Q: What does r2SCAN meta-GGA give for tetragonal ordered LaIr2Ge0.5Si1.5 in No. 115 (-2.4% biaxial strain in the (001) plane)?
A: The out-of-plane strain ε_⊥ for the (001) orientation is 2.493 %.